Computed values

Q: What does r2SCAN+rVV10 give for HfZrCl8 (space group P2) (remark: doubtful: it includes the strain energy of another functional's geometry)?
A: The energy of mixing from HfCl4 and ZrCl4 in the P2/c structure is -0.195 meV/atom.